Calculated properties

Within r²SCAN molecular dynamics, one impact of a neutral 15 eV Ar atom on fluorinated m-HfO<sub>2</sub>(-111) slab with F coverage of 18.3 nm⁻² (incident along the normal, aimed at a point 0.1 Å from the highest atom, which is F, on a line that passes 0.08 Å from F 1.8 Å above the top and 0.69 Å from Hf at the top, slab at 0 K, depths below the host's highest atom, negative above it) (remark: the total energy wasn't well conserved; one trajectory, not a mean) is found to have a gain in potential energy (at 1.3 fs) of 0.00 eV, a gain in potential energy (at 8.9 fs) of 0.13 eV, a gain in potential energy (at 16.7 fs) of 1.85 eV, a gain in potential energy (at 26.3 fs) of 8.09 eV, a gain in potential energy (at 28.7 fs) of 9.74 eV and a gain in potential energy (at 69.6 fs) of 7.28 eV.
Within r²SCAN molecular dynamics, the recoil ejection of SiCl from the surface of bare p(2×2) buckled-dimer (100) surface of silicon modified by adding 5.1 chlorine atoms per square nanometer (single trajectory, recoil energy 9.406 eV, whole SiCl group kicked along the outward surface normal, 3 Si–Si bonds to the surface, group's Si atom 1.94 Å below the topmost atom, 1.18 nm² cell, 0 K) is found to have a gain in potential energy (at 9.77 fs) of 0.94 eV, a gain in potential energy (at 20.33 fs) of 2.75 eV, a gain in potential energy (at 34.08 fs) of 4.71 eV, a gain in potential energy (at 48.19 fs) of 5.68 eV, a gain in potential energy (at 69.14 fs) of 6.35 eV and a gain in potential energy (at 91.56 fs) of 6.48 eV.
One impact of a neutral 25 eV Ar atom on amorphous SiO2 with 1.4 free OH per nm² (incident along the normal, on a line that passes 0.34 Å from O 0.6 Å below the top and 1.46 Å from Si 1.2 Å below the top, slab at 0 K, depths below the host's highest atom, negative above it) was studied in r²SCAN molecular dynamics (remark: the total energy wasn't well conserved; one trajectory, not a mean; a learned potential made the glass), where its gain in potential energy (at 49.4 fs) equals 14.30 eV, its gain in potential energy (at 67.4 fs) equals 13.90 eV, its gain in potential energy (at 100.4 fs) equals 12.75 eV, its gain in potential energy (at 148.4 fs) equals 9.14 eV, its gain in potential energy (at 262.4 fs) equals 9.02 eV and its gain in potential energy (at 329.9 fs) equals 7.58 eV.
Within r²SCAN molecular dynamics, one impact of a neutral 14.3 eV Xe atom on bare Pt(111) (incident at 45° from the normal, on a line that passes 0.97 Å from Pt at the top and 1.34 Å from Pt at the top, slab at 0 K, depths below the host's highest atom, negative above it) (remark: one trajectory, not a mean) is found to have a gain in potential energy (at 90.3 fs) of 5.91 eV, a gain in potential energy (at 94.3 fs) of 6.41 eV, a gain in potential energy (at 133.7 fs) of 3.98 eV, a gain in potential energy (at 174.4 fs) of 3.91 eV, a gain in potential energy (at 234.7 fs) of 4.35 eV and a gain in potential energy (at 275.2 fs) of 3.85 eV.